First-principles data

At the DFT (LDA) level, the (110) face of orthorhombic TaTiSi4 (F222, orthorhombic) (film thickness 8.3 Å) (remark: doubtful: it includes the strain energy of another functional's geometry) shows a surface energy per unit area of 2.8 J/m2.
According to DFT (LDA), a 2D sheet of 1T-SnSSe (1-layer) (remark: doubtful) has an electron affinity (EA) of 5.6 eV.
According to DFT-PBEsol, monoclinic Cr5Te5S3 (Cm, monoclinic) has a volume of 22 Å³/atom.
At the DFT-PBEsol level, the (110) face of cubic SnCoAg2 (F-43m, cubic) (film thickness 6.7 Å) shows a surface energy per unit area of 1.0 J/m2.
At the DFT-r2SCAN level, the (010) surface of WRuO4 (Cmmm) (13.7 Å film) shows a calculated bandgap of 0.0 eV.
At the DFT-PBE level, monoclinic ordered In0.375Ga0.375Al0.25N (Pm, monoclinic) shows an energy relative to the composition-weighted average of Ga3AlN4 and In3AlN4 in their Pmc21 forms of 21.68 meV per atom.
At the DFT-r2SCAN level, the (010) face of orthorhombic NiPdSi2 (Pmmn, orthorhombic) (film thickness 9.9 Å) shows a workfunction of 4.8 eV.
At the DFT (LDA) level, a 2D sheet of orthorhombic VOCl (Pmmn, orthorhombic) (2L) shows a cleavage energy of 0.2 J/m2.
According to DFT (LDA), a Cd-on-Al substitution (Cd_Al) (site 2 of 2) in trigonal ordered Ga0.25Al0.75As (P-3m1, trigonal) (1-in-12 replacement) (remark: doubtful: it includes the strain energy of another functional's geometry) has a substitutional energy of 1.2 eV.
According to DFT-r2SCAN, the (11-20) face of wurtzite ZnS (P63mc, hexagonal) (film thickness 7.7 Å) has a surface energy per unit area of 0.5 J/m2.
At the SevenNet-0 (machine-learned potential) level, monoclinic Ge2BiSbTeSe4 (Cm, monoclinic) shows a formation energy of -0.2 eV atom⁻¹.
At the SevenNet-l3i5 (machine-learned potential) level, monoclinic ordered HfTa0.5Nb0.5C2 (C2/m, monoclinic) shows a B0 of 277 GPa.
At the DFT-PBEsol level, the (11-20) surface of GaBNSb (P3m1) (3.4 Å film) shows a surface energy per unit area of 0.2 J/m2.
At the DFT-HSE06 level, the (110) face of Si-I (H-terminated 17.4 Å slab) shows a calculated bandgap of 1.5 eV. As measured, bulk Si (Fd-3m) has a band gap of 1.17 eV (indirect).
At the PET-MAD-S 1.6 (machine-learned potential) level, the (110) face of tetragonal ordered W0.5Mo0.5Ge0.5Si1.5 (P4mm, tetragonal) (film thickness 9.1 Å) shows a surface energy per unit area of 2.0 J/m2.
According to DFT-PBEsol, Mg2CdZnO4 (Pm) (under -1% of biaxial strain in the (001) plane (on the ordered crystal's own axes)) has an a-axis length of 5.273 Å, a unit cell dimension b of 3.291 Å and a lattice parameter c of 5.882 Å.